DFT results

Calculations on rutile SnO2 with PBEsol yield a highest zone-centre vibration of the computed cell of 733.0 cm⁻¹.

With r²SCAN+D3(BJ), we obtain for 1T-HfSe2 in No. 164 a highest zone-centre vibration of the computed cell of 221.7 cm⁻¹.